First-principles data

Task: estimate the GFN1-xTB (tight binding) result for InBAl2P4 [Pm].
Answer: minimum optical phonon frequency ω_min at the Γ point (imaginary modes negative) 60.80 cm-1

Task: estimate the PBE result for NbW [Cmmm].
Answer: minimum optical phonon frequency ω_min at the Γ point (imaginary modes negative) 163.2 cm-1

Task: estimate the revPBE+D3(BJ) result for wurtzite zinc telluride [P63mc].
Answer: minimum optical phonon frequency ω_min at the Γ point (imaginary modes negative) 32.46 cm-1

Q: What does PBE+D3 give for CuPt-ordered In0.5Ga0.5Sb (biaxially strained by +2.4% in the (0001) plane)?
A: The minimum optical phonon frequency ω_min at the Γ point (imaginary modes negative) is 38.34 cm-1.

Q: What does PBE give for ordered Ga0.5Al0.5Bi [P-4m2] (uniaxial strain ε = -1% along [001])?
A: The minimum optical phonon frequency ω_min at the Γ point (imaginary modes negative) is 34.19 cm-1.

Q: What does r2SCAN give for delta-tungsten mononitride (at 16 GPa)?
A: The minimum optical phonon frequency ω_min at the Γ point (imaginary modes negative) is 506.7 cm-1.

Q: What does PBEsol give for a two-dimensional crystal of moly disulfide (-1.6% in-plane uniaxial strain perpendicular to the shortest lattice vector)?
A: The minimum optical phonon frequency ω_min at the Γ point (imaginary modes negative) is 286.3 cm-1.

Task: estimate the PET-MAD-S 1.6 (machine-learned potential) result for wurtzite Si0.5Ge0.5 [P63mc] (-2.25% strain along [1-100], no Poisson relaxation).
Answer: minimum optical phonon frequency ω_min at the Γ point (imaginary modes negative) 81.68 cm-1

Q: What does SevenNet-0 (machine-learned potential) give for ZnB4Ge [Pmmm] (remark: doubtful: it relaxed to a cell whose proportions differ from the given one's by over 8%)?
A: The minimum optical phonon frequency ω_min at the Γ point (imaginary modes negative) is -177.5 cm-1.

Task: estimate the WC result for YGa2N3 [Immm].
Answer: minimum optical phonon frequency ω_min at the Γ point (imaginary modes negative) -194.9 cm-1

Task: estimate the MACE-MPA-0 (machine-learned potential) result for ZrSiC2 [P63mc].
Answer: minimum optical phonon frequency ω_min at the Γ point (imaginary modes negative) 58.97 cm-1

Task: estimate the MACE-MPA-0 (machine-learned potential) result for Zr2SiO3 [P-6m2] (remark: doubtful: it relaxed to a cell whose proportions differ from the given one's by over 8%).
Answer: minimum optical phonon frequency ω_min at the Γ point (imaginary modes negative) -44.85 cm-1

Q: What does PET-MAD-S 1.6 (machine-learned potential) give for Ti3AgS3 [P63/mmc]?
A: The minimum optical phonon frequency ω_min at the Γ point (imaginary modes negative) is -64.55 cm-1.

Task: estimate the PBE result for ω-elemental tantalum.
Answer: minimum optical phonon frequency ω_min at the Γ point (imaginary modes negative) -106.1 cm-1

Q: What does PET-MAD-S 1.6 (machine-learned potential) give for AuGaAl2Sb4 [Cm]?
A: The minimum optical phonon frequency ω_min at the Γ point (imaginary modes negative) is 40.39 cm-1.

Q: What does PBE give for ordered Mg0.5Cd0.5S0.75Se0.25 [Cmmm] (biaxially strained by -1% in the (010) plane)?
A: The minimum optical phonon frequency ω_min at the Γ point (imaginary modes negative) is 56.07 cm-1.

Q: What does r2SCAN give for AlBP2 [P3m1] (with the lattice vectors of GaBP2)?
A: The minimum optical phonon frequency ω_min at the Γ point (imaginary modes negative) is 133.6 cm-1.

Task: estimate the SevenNet-0 (machine-learned potential) result for Ag5InAsO6 [P312].
Answer: minimum optical phonon frequency ω_min at the Γ point (imaginary modes negative) 11.14 cm-1

Task: estimate the PBEsol result for ordered Rb0.5Li0.5Ta0.5Nb0.5O3 [R3m].
Answer: minimum optical phonon frequency ω_min at the Γ point (imaginary modes negative) 72.42 cm-1

Q: What does PBE give for Sr2PdO3 [Immm] ((001)-plane biaxial strain: +3.6%, cell clamped out of plane)?
A: The minimum optical phonon frequency ω_min at the Γ point (imaginary modes negative) is -78.08 cm-1.

Task: estimate the rigid-ion Morse (force field) result for TiSiO4 [R-3m].
Answer: minimum optical phonon frequency ω_min at the Γ point (imaginary modes negative) -174.8 cm-1

Q: What does MACE-MPA-0 (machine-learned potential) give for YInGa2Al2P6 [Cm]?
A: The minimum optical phonon frequency ω_min at the Γ point (imaginary modes negative) is -27.08 cm-1.

Task: estimate the SevenNet-l3i5+D3(BJ) (machine-learned potential) result for hexagonal barium dichloride (uniaxial strain ε = -0.5% along [11-20]).
Answer: minimum optical phonon frequency ω_min at the Γ point (imaginary modes negative) 37.44 cm-1

Task: estimate the PET-OMAD-S (machine-learned potential) result for AlGaSb2 [P-4m2].
Answer: minimum optical phonon frequency ω_min at the Γ point (imaginary modes negative) 59.85 cm-1